Si, erbium at a substitutional site (ErSi), relaxed off-site Er configuration, +1 charge state by r2SCAN meta-GGA (remark: rough, as its electronic state depends on the k-points) -> Er off-centering distance d_off 0.84 angstrom
AsGa, erbium substitutional on gallium (ErGa), zero net charge by r2SCAN meta-GGA -> Er off-centering distance d_off 0.00 angstrom